Fm-3m TiC(100) on C2/m ZnV2O6(201)
functional: r2SCAN+rVV10
closest atomic contact across the interface: 1.98 Å
interface dipole (ID): -1.53 eV

P63/mmc C(0001) on R3m InGaZnO4(11-20)
functional: r2SCAN+rVV10
closest atomic contact across the interface: 3.02 Å
interface dipole (ID): -0.46 eV

film of cubic Laves phase YRh2(100) on pyrochlore La2Sn2O7(100)
functional: r2SCAN+rVV10
closest atomic contact across the interface: 2.16 Å

film of monoclinic NbSb2(001) on monoclinic Cu2GeS3(010)
functional: r2SCAN+rVV10
closest atomic contact across the interface: 2.48 Å
interface dipole (ID): -1.10 eV

film of monoclinic Pt5Se4(001) on chalcopyrite MgGeAs2(110)
functional: r2SCAN+rVV10
closest atomic contact across the interface: 2.41 Å
interface dipole (ID): 0.69 eV

P-421c Pd4Se(110) on P-4m2 Si3Ge(112) [diamond structure (110)]
functional: r2SCAN+rVV10
closest atomic contact across the interface: 2.27 Å
interface dipole (ID): -0.11 eV

film of B2 YbIn(110) on trigonal Cs2PtC2(10-10)
functional: r2SCAN+rVV10
closest atomic contact across the interface: 2.67 Å
interface dipole (ID): 2.68 eV

film of tetragonal Pt3Ge(101) on trigonal BaMg2Sb2(0001)
functional: r2SCAN+rVV10
closest atomic contact across the interface: 2.58 Å
interface dipole (ID): 1.83 eV